Calculated properties

cinnabar-type CdTe (space group P3121), +0.75% biaxial strain in the (0001) plane by PBE+D3(BJ) -> energy relative to the unstrained cell 0.396 meV/atom, mean in-plane stress, positive in tension 0.294 GPa
Pb6ZnTe7 (space group R-3m) by MACE-MPA-0 (machine-learned potential) -> elastic constant C11 25.68 GPa, elastic constant C12 60.44 GPa, elastic constant C13 30.93 GPa, elastic constant C33 59.39 GPa, elastic constant C44 4.69 GPa